Calculated properties

formula, space group, system, method, result
Mg6Se5S, C2/m, -, "AMSET without the carriers' screening of phonons (r²SCAN's bands fitted to HSE06's, with spin-orbit coupling)", "hole mobility at 900 K (AMSET) 3 cm2/V·s; p-type PF_max (AMSET, 900 K) 7.9 μW/(cm K²); S (AMSET, p = 10¹⁹ cm⁻³, T = 900 K) 519 μV/K; peak p-type ZT at 900 K with an assumed lattice thermal conductivity 0.50; AMSET-calculated p-type mobility at 900 K along the axis with the second-highest mobility 3 cm2/V·s; polar optical phonon scattering rate of holes in the pure crystal at 900 K 572.2 per ps"
MgTeO4, No. 14, "temperature: 900, bands: hse06, carriers: holes, doping: 19", "AMSET without the carriers' screening of phonons (r²SCAN's bands fitted to HSE06's, with spin-orbit coupling)", hole mobility at 900 K (AMSET) 1 cm2/V·s; AMSET-calculated p-type mobility at 900 K along the axis with the second-highest mobility 1 cm2/V·s; fraction of hole scattering due to polar phonons in the pure crystal at 900 K 99 %; polar optical phonon scattering rate of holes in the pure crystal at 900 K 924.4 per ps; AMSET carrier mobility at a p-type doping level of 10¹⁹ cm⁻³ and T = 900 K 1 cm2/V·s; AMSET electrical conductivity at 900 K for a hole concentration of 10¹⁹ cm⁻³ 1 S/cm
LiZnPS4, No. 82, -, "AMSET without the carriers' screening of phonons (r²SCAN's bands fitted to HSE06's, with spin-orbit coupling)", "hole mobility at 900 K (AMSET) 2 cm2/V·s; p-type PF_max (AMSET, 900 K) 3.9 μW/(cm K²); S (AMSET, p = 10¹⁹ cm⁻³, T = 900 K) 528 μV/K; peak p-type ZT at 900 K with an assumed lattice thermal conductivity 0.30; AMSET-calculated p-type mobility at 900 K along the axis with the second-highest mobility 2 cm2/V·s; polar optical phonon scattering rate of holes in the pure crystal at 900 K 588.5 per ps"
Ba3GaN3, No. 176, -, "AMSET without the carriers' screening of phonons (r²SCAN's bands fitted to HSE06's, with spin-orbit coupling)", "hole mobility at 900 K (AMSET) 2 cm2/V·s; p-type PF_max (AMSET, 900 K) 6.7 μW/(cm K²); S (AMSET, p = 10¹⁹ cm⁻³, T = 900 K) 540 μV/K; peak p-type ZT at 900 K with an assumed lattice thermal conductivity 0.48; AMSET-calculated p-type mobility at 900 K along the axis with the second-highest mobility 0.0 cm2/V·s; polar optical phonon scattering rate of holes in the pure crystal at 900 K 474.9 per ps"
ordered In0.75Al0.25P, No. 121, "temperature: 900, bands: hse06, carriers: holes, doping: 19", "AMSET without the carriers' screening of phonons (r²SCAN's bands fitted to HSE06's, with spin-orbit coupling)", hole mobility at 900 K (AMSET) 25 cm2/V·s; AMSET-calculated p-type mobility at 900 K along the axis with the second-highest mobility 25 cm2/V·s; fraction of hole scattering due to polar phonons in the pure crystal at 900 K 89 %; polar optical phonon scattering rate of holes in the pure crystal at 900 K 102.2 per ps; AMSET carrier mobility at a p-type doping level of 10¹⁹ cm⁻³ and T = 900 K 21 cm2/V·s; AMSET electrical conductivity at 900 K for a hole concentration of 10¹⁹ cm⁻³ 34 S/cm
K2ZnSnTe4, No. 121, -, "AMSET without the carriers' screening of phonons (r²SCAN's bands fitted to HSE06's, with spin-orbit coupling)", "hole mobility at 900 K (AMSET) 6 cm2/V·s; p-type PF_max (AMSET, 900 K) 11.3 μW/(cm K²); S (AMSET, p = 10¹⁹ cm⁻³, T = 900 K) 507 μV/K; peak p-type ZT at 900 K with an assumed lattice thermal conductivity 0.75; AMSET-calculated p-type mobility at 900 K along the axis with the second-highest mobility 5 cm2/V·s; polar optical phonon scattering rate of holes in the pure crystal at 900 K 290.1 per ps"
MgZn2P2, No. 164, -, "AMSET without the carriers' screening of phonons (r²SCAN's bands fitted to HSE06's, with spin-orbit coupling)", "hole mobility at 900 K (AMSET) 11 cm2/V·s; p-type PF_max (AMSET, 900 K) 25.6 μW/(cm K²); S (AMSET, p = 10¹⁹ cm⁻³, T = 900 K) 491 μV/K; peak p-type ZT at 900 K with an assumed lattice thermal conductivity 1.09; AMSET-calculated p-type mobility at 900 K along the axis with the second-highest mobility 11 cm2/V·s; polar optical phonon scattering rate of holes in the pure crystal at 900 K 216.6 per ps"
CdBe2Te3, No. 9, -, "AMSET without the carriers' screening of phonons (r²SCAN's bands fitted to HSE06's, with spin-orbit coupling)", "hole mobility at 900 K (AMSET) 22 cm2/V·s; p-type PF_max (AMSET, 900 K) 16.4 μW/(cm K²); S (AMSET, p = 10¹⁹ cm⁻³, T = 900 K) 418 μV/K; peak p-type ZT at 900 K with an assumed lattice thermal conductivity 0.89; AMSET-calculated p-type mobility at 900 K along the axis with the second-highest mobility 22 cm2/V·s; polar optical phonon scattering rate of holes in the pure crystal at 900 K 131.5 per ps"